Q: What does r²SCAN give for GaN with a Si₀.₇Sn₀.₃O₂ overlayer (remark: a learned potential made the glass)?
A: The volumetric mass density of the gate dielectric is 3.022 g cm⁻³ and the electronic dielectric constant of the gate insulator is 2.376.

Q: What does a dielectric-dependent hybrid+SOC give for PbTiO3/CaZrO3 on PbTiO3(001)?
A: The barrier height for holes going from PbTiO₃ to CaZrO₃ is 1.441 eV, the computed bandgap of PbTiO₃ is 2.467 eV and the computed bandgap of CaZrO₃ is 6.221 eV.

Q: What does r²SCAN give for the Cr/GaAs(110) interface?
A: The energy per unit interface area is 1.73 J/m².

Q: What does r2SCAN+rVV10 with HSE06 band edges give for TiO₂(100) [P4₂/mnm] on a cubic ZnSe(100) substrate?
A: The barrier height for holes going from TiO₂ to ZnSe is -2.77 eV and the barrier height for electrons going from ZnSe to TiO₂ is -1.74 eV.

Task: estimate the r2SCAN+rVV10 result for cubic Ag(100) covered by orthorhombic CaZrO₃(010) (remark: this method missed its lab check).
Answer: out-of-plane electronic dielectric constant of the film 4.23

Q: What does r²SCAN give for HfO₂ covered by crystalline W₃AlN₄, with 7 interfacial O atoms per nm² (remark: a learned potential made the glass)?
A: The work function Φ of the detached electrode is 5.926 eV.

Q: What does r2SCAN+rVV10 give for Pm-3m HfRu(110) on Pm-3m CsHgF3(110) (remark: this method failed a lab check: work of separation)?
A: The work per unit area to separate the interface into two free surfaces is 3.24 J/m².

Q: What does r2SCAN+rVV10 with HSE06 band edges give for orthorhombic SrSi₆N₈(100) on an orthorhombic Ag₃PS₄(100) substrate?
A: The barrier height for holes going from SrSi₆N₈ to Ag₃PS₄ is -0.92 eV and the barrier height for electrons going from Ag₃PS₄ to SrSi₆N₈ is 1.23 eV.

Task: estimate the r2SCAN with HSE06 band edges result for the K/AlN(0001) interface (remark: this method failed its lab check).
Answer: ΦBn 1.63 eV and ΦBp 3.98 eV

Task: estimate the r2SCAN+rVV10 result for a CuAu(101)/SrHfO₃(001) stack (remark: this method failed a lab check: a work of adhesion's change between two substrates).
Answer: reversible work per unit area to separate the interface into two free surfaces 1.01 J/m², adhesion work (no more than twice the surface energy of the metal) 1.01 J/m² and wetting angle 106 degrees

Task: estimate the r2SCAN+rVV10 result for tetragonal MgF₂(100) covered by cubic BN(110).
Answer: work per unit area to separate the interface into two free surfaces 0.62 J/m², minimum atom–atom distance between film and substrate 1.51 Å and interfacial dipole 1.71 eV

Q: What does dielectric-dependent PBE0 give for amorphous MgO on InAs (remark: a learned potential made the glass; this method failed its lab check)?
A: The computed forbidden gap width of the dielectric is 5.660 eV.

Q: What does r2SCAN+rVV10 with HSE06 band edges give for monoclinic La₂Si₂O₇(001) with an orthorhombic CoB(001) overlayer (remark: this method failed a lab check: a barrier's change between two metals on one substrate)?
A: The ΦBn is 3.11 eV and the ΦBp is 3.84 eV.

Q: What does r2SCAN+rVV10 give for trigonal SrZn₂P₂(0001) covered by hexagonal Zr₂N₂S(0001)?
A: The work per unit area to separate the interface into two free surfaces is 0.61 J/m², the minimum atom–atom distance between film and substrate is 2.24 Å and the interfacial dipole is -0.33 eV.

Q: What does r2SCAN with hybrid band edges give for GaN with a Ti₀.₆Mg₀.₄O₁.₆ overlayer (remark: a learned potential made the glass)?
A: The ΔEv (barrier for holes) is 1.111 eV.

Task: estimate the r2SCAN+rVV10 result for hexagonal WC(10-10) covered by orthorhombic SrZrO₃(010) (remark: it rests on a soft mode; this method missed its lab check).
Answer: total (electronic + ionic) out-of-plane dielectric constant of the film 34.5

Q: What does r2SCAN+rVV10 give for tetragonal BaTiO₃(210) covered by cubic PdAs₂(100) (remark: this method failed a lab check: work of separation)?
A: The work per unit area to separate the interface into two free surfaces is 1.00 J/m².

Q: What does r2SCAN+rVV10 give for Fd-3m ZrW2(111) on R3m MoS2(0001) (remark: this method failed a lab check: work of separation)?
A: The work per unit area to separate the interface into two free surfaces is 2.59 J/m².

Task: estimate the r2SCAN+rVV10 result for Ru(0001) on Al2SiO5(101) (andalusite structure) (remark: this method failed a lab check: a work of adhesion's change between two substrates).
Answer: reversible work per unit area to separate the interface into two free surfaces 1.15 J/m², adhesion work (no more than twice the surface energy of the metal) 1.15 J/m² and wetting angle 130 degrees

Q: What does r2SCAN+rVV10 with HSE06 band edges give for an In(101)/LaOBr(001) stack?
A: The ΦBn is 1.25 eV.

Q: What does r2SCAN+rVV10 give for cubic CdS(110) covered by orthorhombic Sr₂PdO₃(001)?
A: The work per unit area to separate the interface into two free surfaces is 0.72 J/m², the minimum atom–atom distance between film and substrate is 2.27 Å and the interfacial dipole is -2.11 eV.

Q: What does r2SCAN+rVV10 give for a NiAl(110)/ReB₂(10−10) stack?
A: The reversible work per unit area to separate the interface into two free surfaces is 3.86 J/m², the adhesion work (no more than twice the surface energy of the metal) is 3.86 J/m² and the interface spacing is 1.89 Å.

Q: What does r2SCAN+rVV10 with HSE06 band edges give for tetragonal ZrO₂(001) on an orthorhombic SiS₂(010) substrate?
A: The barrier height for holes going from ZrO₂ to SiS₂ is -1.86 eV and the barrier height for electrons going from SiS₂ to ZrO₂ is -0.05 eV.

Q: What does r2SCAN+rVV10 give for tetragonal ZnAl₂Se₄(100) covered by monoclinic ZrSe₃(001)?
A: The work per unit area to separate the interface into two free surfaces is 0.17 J/m², the minimum atom–atom distance between film and substrate is 3.65 Å and the interfacial dipole is 0.03 eV.